Compound & Theory & Elongation of the equilibrium crystal shape & Particle flatness (Wulff model) & Weighted surface energy of the Wulff shape [J/m2] & Formation energy at a particle size of 5 nm [eV atom⁻¹] & Sphericity (Wulff construction) \\
\hline
CuAu-ordered CuInTe2 & r²SCAN+rVV10 & 1 & 1.36 & 0.48 & -0.212 & 0.91 \\